With optB88-vdW//rev-vdW-DF2, we obtain for the SiH$_{3}$N(CH$_{3}$)$_{2}$* → N(CH$_{3}$)$_{2}$* + SiH$_{3}$* reaction on nickel-terminated δ-Ni$_{2}$Si(100) (axes b < a < c) (remark: not checked against measurements) a ΔE$_{rxn}$ (species adsorbed separately) of -0.17 eV.
With PBE0-D3(BJ)//ωB97X-D3(BJ), we obtain for the gas-phase dipolar dissociation e⁻ + Rh(SiH$_{3}$)(CO) → Rh(SiH$_{3}$)⁻ + CO⁺ + e⁻ (remark: not checked against measurements) an E$_{th}$ (thermochemical, 0 K) of 14.84 eV.